MgPdSn (space group P4/nmm, tetragonal) was studied in r²SCAN, where its net spin moment equals 0.00 μB/atom. BaBe2(PO4)2 (space group C2/c, monoclinic) (element: Ba) was studied in a learned potential, harmonic, on a structure that the potential relaxed and DFT didn't, where its MLIP-predicted lowest ω_opt(Γ) (< 0 if imaginary) equals 74 cm⁻¹, its highest Γ-point phonon frequency without LO-TO splitting (machine-learning potential) equals 1220 cm⁻¹, its lowest vibrational wavenumber among modes that double the unit cell (machine-learned force field, negative when imaginary) equals 60 cm⁻¹, its most negative phonon frequency (MLIP, 0 if no imaginary modes) equals 0 cm⁻¹, its maximum phonon frequency (machine-learning potential) equals 1263 cm⁻¹ and its mean phonon frequency ⟨ω⟩ (MLIP) equals 549 cm⁻¹. Lu3Ni2Ge3 (space group Cmcm, orthorhombic) was studied in r²SCAN, where its mass density equals 10.05 g/cm³, its energy relative to competing phases equals -9 meV per atom, its E_coh equals 5.09 eV/atom and its electronic density of states at the Fermi level N(EF) equals 0.29 per eV per atom. Cs2Si2Se5 (space group C2/c) was studied in r2SCAN+rVV10, where its mass density equals 4.01 g/cm³, its energy relative to competing phases equals 58 meV per atom and its E_coh equals 3.69 eV/atom. Rb2TeO3 (space group P-3) was studied in r²SCAN, where its formation energy equals -1.61 eV/atom. Within r2SCAN+rVV10, ZnUO4 (space group Imma) is found to have a formation energy of -2.74 eV/atom. ε-MoO3 was studied in r2SCAN+rVV10, where its mass density equals 4.84 g/cm³, its energy relative to competing phases equals 24 meV per atom and its E_coh equals 5.71 eV/atom. When MoO3 (orthorhombic, Pnma) is measured, the density is 4.692 g/cm³. When MoO3 (rhombic, Pnma) is measured, the cohesive energy is 5.5367 eV per atom (0 K). HgPtO2 (space group C2/m, monoclinic) was studied in HSE, where its calculated Eg (direct) equals 2.36 eV.